Computed values

compound  space group  system  experiment  theory  remark  electron work function [eV]
(010) intermetallic WMo surface  Cmmm, orthorhombic  t_film = 9.0 Å  -  PW91  -  4.7
GaTlSeTe  P63mc, hexagonal  two-dimensional crystal, N = 2 layers  -  DFT-LDA  -  4.9
tantalum molybdenum sulfide (TaMoS4)  -  two-dimensional crystal  -  DFT-LDA  -  6.2
(100) intermetallic AgCoAl surface  I4mm, tetragonal  t_film = 4.3 Å  -  DFT (PBE)  -  3.9
(110) intermetallic Co2Pd surface  I4/mmm, tetragonal  t_film = 3.7 Å  -  DFT (PBE)  -  4.7
manganese cobalt phosphide (MnCoP)  Pnma, orthorhombic  (010) facet, t_film = 5.1 Å  -  DFT (PBEsol)  -  4.7
Co  Fm-3m  (110) surface, 7.3 Å film  Co (fcc, Fm-3m): work function = 5 eV  DFT (PBEsol)  -  4.5
hafnium vanadium selenide (HfVSe4)  C2/m, monoclinic  two-dimensional crystal, 1L  -  rSCAN  -  5.7
manganese molybdenum nitride (MnMoN2)  P63/mmc, hexagonal  (11-20) facet, t_film = 4.2 Å  -  DFT-LDA  -  4.6
WSSe  R3m, rhombohedral  two-dimensional crystal, N = 4 layers  -  PBE+D3(BJ)  doubtful  5.6
Sc2In2AlN5  C2/m  (100) surface, 4.6 Å film  -  r2SCAN meta-GGA  -  5.1
intermetallic Li2AgSn2  -  thin film exposing the (001) face, thickness t ≈ 10 Å (ordered-cell indices), Na substitution at the outermost Li sites  -  DFT (PBEsol)  -  3.3
(11-20) ZrHfCN surface  R3m, rhombohedral  t_film = 4.9 Å  -  r2SCAN meta-GGA  -  3.2
titanium tungsten oxide (TiWO4)  P-421m, tetragonal  (100) facet, t_film = 9.6 Å  -  DFT (PBE)  -  5.0
(010) intermetallic NiCuAl surface  Cm, monoclinic  t_film = 5.5 Å  -  r2SCAN meta-GGA  -  4.3
tantalum tungsten sulfide (Ta2WS6)  Cm, monoclinic  two-dimensional crystal, N = 2 layers  -  MS2  -  6.1